crystal	symmetry	case	functional	remark	result
neutral Co atom interacting with a neutral Rh atom in vacuum	-	lowest electronic state found, relative to the separate atoms	scalar-relativistic ωB97M-V	not checked against measurements	interatomic potential energy U(r) at r = 1.3 Å 23.83 eV; interatomic potential energy U(r) at r = 1.4 Å 13.77 eV; interatomic potential energy U(r) at r = 1.5 Å 7.696 eV; interatomic potential energy U(r) at r = 1.6 Å 4.002 eV; interatomic potential energy U(r) at r = 1.8 Å -0.109 eV; interatomic potential energy U(r) at r = 2 Å -1.322 eV
titanium disilicide	No. 63	0.2 at.% excess Ti	r²SCAN + transition-state theory with r²SCAN vibrations	this method missed its lab check on diffusion in compounds; leaves out a mechanism that could be faster; a lower path may exist	activation energy for net-transport (non-tracer) diffusion of whole formula units along the b axis at 300 °C 5.95 eV; common logarithm of the b-axis net-transport diffusivity (not the tracer value) of whole formula units in cm²/s at 100 °C -75.7; common logarithm of the b-axis net-transport diffusivity (not the tracer value) of whole formula units in cm²/s at 300 °C -47.8; common logarithm of the b-axis net-transport diffusivity (not the tracer value) of whole formula units in cm²/s at 400 °C -40.0; D_0,b(formula unit), net transport, not tracer 40000 cm²/s; activation volume of the effective mass-transport diffusion coefficient of complete formula units, non-tracer, ∥ b 2.16 atomic volumes
gas-phase dissociative ionization e⁻ + NbO(OMe) → NbO⁺ + OCH3 + 2 e⁻	-	-	CCSD(T)//ωB97X-D3(BJ)	not checked against measurements; some of this molecule's thresholds have a large triples correction	0 K thermochemical limit for the reaction 11.42 eV
Al2O3 (amorphous, 7.2 surface F per nm²)	-	reaction F* + SiMe3(NMe2) → NMe2* + SiMe3F (SiMe3(NMe2) = (dimethylamino)trimethylsilane), 1.11 nm² cell, gas at 10 Pa	transition-state theory on r²SCAN+rVV10	not checked against measurements; one patch of a glass that a learned potential made; other bonds change too; the slab has a lower form	Arrhenius-form activation energy for release of the gaseous product from the surface at 250 °C 0.89 eV; base-10 logarithm of the Arrhenius A factor for release of the gaseous product from the surface, in s⁻¹, at 250 °C 16.6; base-10 logarithm of the product desorption rate constant in s⁻¹ at 250 °C 8.0
carbon	No. 227	As_C	HSE06 hybrid DFT	a less sure level; may be too deep; the host's gap may be too narrow; this method missed its lab check	donor level (0/1+) above E_v 4.85 eV; donor level (0/1+) below E_c 0.45 eV
the gas-phase dissociative electron attachment e⁻ + ZrCp(OH)2 → ZrCp(OH) + OH⁻	-	-	ωB97M-V//ωB97X-D3(BJ)	not checked against measurements	0 K thermochemical limit for the reaction 3.80 eV
the reaction Rh(CH3)(PF3)2* + H* → Rh(PF3)2* + CH4* on Al/Rh-terminated RhAl(110)	-	-	rev-vdW-DF2	this method missed its lab check	activation barrier from reactants adsorbed at infinite separation 0.46 eV
the gas-phase reaction GaMe2(OAc) → GaMe2 + OAc	-	-	a collision-limit estimate on r²SCAN-D4//PBE0-D3(BJ)	not checked against measurements	common logarithm of an upper bound on the high-pressure-limit rate constant in s⁻¹ at 200 °C -30.4; common logarithm of an upper bound on the high-pressure-limit rate constant in s⁻¹ at 300 °C -21.7; common logarithm of an upper bound on the high-pressure-limit rate constant in s⁻¹ at 400 °C -15.6
hydroxylated ZrO2(-111) in the monoclinic phase, with 4.5 bridging OH/nm²	-	reaction OH* + aniline → NHPh* + H2O, 1.33 nm² cell	r²SCAN+rVV10	-	d_TS(H–O) of the bond formed in the reaction 1.17 Å; d_TS(Zr–N) of the bond formed in the reaction 2.34 Å; d_TS(N–H) of the bond cleaved in the reaction 1.36 Å; Zr-O interatomic distance at the TS geometry (shorter of two bonds broken in the reaction) 2.23 Å; zirconium–oxygen distance in the transition state for the longer of the two such bonds broken in the reaction 3.53 Å; TS imaginary frequency (lower bound) 542 cm⁻¹
the aqueous cleavage of the Si-N bond of SiF3-NHSiH3 (a cluster model of silicon nitride) by NH2O⁻	-	3 further explicit waters, etchant at 1 mol/L, associative path	DLPNO-CCSD(T)/CBS//B3LYP-D4 plus ωB97M-V/SMD solvation	this method missed its lab check; ωB97M-V's Si-N barriers are far below those from measured etch rates	maximum Gibbs energy rise from the reactants or any minimum to a later transition state at 25 °C 44.3 kJ/mol; common logarithm of the transition-state theory (TST) rate per bond per second in 1 molar etchant at 25 °C 5.0
Mo(CH3)Cl4 adsorbed on the Mo (111) facet	-	-	r²SCAN+rVV10//rev-vdW-DF2	the same calculation in rev-vdW-DF2 missed its lab check; some starts fell apart, so it may be short-lived	E_form using solid Mo and CH4, HCl and H2 gases as references -6.82 eV
the gas-phase dissociative ionization e⁻ + C5F12 → CF3CF2CFCF2CF3⁺ (rearranged) + F + 2 e⁻	-	parent molecule: perfluoropentane	B2GP-PLYP-D3(BJ)//ωB97X-D3(BJ)	this method's mean absolute error is over its lab check's limit	0 K thermochemical limit for the reaction 14.10 eV
Si–Ge bond oxidation reaction between SiH2(GeH3)-GeH3 (cluster representation of SiGe) and the aqueous H2O2/HCl system	-	3 further explicit waters, etchant at 1 mol/L, its parts already together, one-step oxidation	PBE0-D3(BJ)/SMD//B3LYP-D4	this method missed its lab check; the change with temperature is unreliable; ωB97M-V's barriers for Ge and SiGe are far above those from measured etch rates	common logarithm of the transition-state theory (TST) rate per bond per second with 1 molar pre-associated etchant at 80 °C -6.5
neutral Fe atom interacting with a neutral Co atom in vacuum	-	lowest electronic state found, relative to the separate atoms	scalar-relativistic MP2	not checked against measurements; far from CCSD(T), as second order isn't enough	interatomic potential energy U(r) at r = 1.1 Å 28.01 eV; interatomic potential energy U(r) at r = 1.2 Å 12.42 eV; interatomic potential energy U(r) at r = 1.3 Å 2.481 eV; interatomic potential energy U(r) at r = 1.4 Å 0.118 eV
a-InGaO (In:Ga = 3:1)	-	O atom (bonded to 2 In and 1 Ga; 2.80 Å from the defect) at an O vacancy holding two H (charge 0; as two H on metals; the missing O was bonded to 1 In and 2 Ga; nearest metals Ga at 1.8 Å, In at 2.2 Å, Ga at 2.5 Å, Ga at 2.9 Å and Ga at 3.5 Å)	LAK on r²SCAN geometries	such values missed their lab check; a learned potential made the glass	electric quadrupole coupling constant C_Q of the O-17 nucleus 4.14 MHz
reactant complex (RC) of the protolysis RhCl(CO)2(g) + HCOOH(g) → Rh(HCOO)(CO)2(g) + HCl(g)	-	singlet	PBE0-D3(BJ)//ωB97X-D3(BJ)	not checked against measurements	ΔH(298 K) relative to separated reactants -132.8 kJ/mol